Calculated properties

formula & space group & theory & electrons per atom (filled shells, Ni 3d) & band centre from the valence band top (filled shells, Ni 3d) [eV] & electrons per atom (filled shells, H 1s) & band centre from the valence band top (filled shells, H 1s) [eV] & electrons per atom (filled shells, C 2p) & band centre from the valence band top (filled shells, C 2p) [eV] \\
\hline
monoclinic C4H6NiO6 & #14 & r2SCAN+U+rVV10 & 8.2 & -2.16 & 0.5 & -5.37 & 2.2 & -5.63 \\